compound, case, functional, remark, vacancy exchange barrier with a neighboring Hf vacancy [eV]
Au-for-Hf substitution in amorphous Hf41Si11N48, average over sites, r2SCAN meta-GGA, not checked against measurements; a learned potential made the glass; some hops end in hardly any well; sites were chosen for an easy hop of the host's atom, 0.60